* GaAl3BP5 in Cm: hybrid DFT (HSE06) (remark: doubtful: it includes the strain energy of another functional's geometry) E_mix (ref. Al3B2P5 and Al3Ga2P5, both Imm2) 20.53 meV atom⁻¹